Computed values

Q: What does PBEsol give for L10 PtPd?
A: The electron-phonon resistivity at 300 K is 8 μΩ·cm.

Task: estimate the r2SCAN result for PtGa in No. 194 (at the lattice parameters of PtSn).
Answer: electron-phonon resistivity at 300 K 18 μΩ·cm